Compound & Space group & System & Functional & a [Å] & b lattice parameter [Å] & c [Å] & Mass density [g cm⁻³] & Mean nearest-neighbour distance [Å] & min. Ga–1NN distance [Å] \\
\hline
ordered In0.8Ga0.2Sb & Imm2 & +2.4% uniaxial strain along [001] & DFT (r2SCAN) & 4.542 & 22.72 & 6.624 & 5.527 & 2.776 & 2.675 \\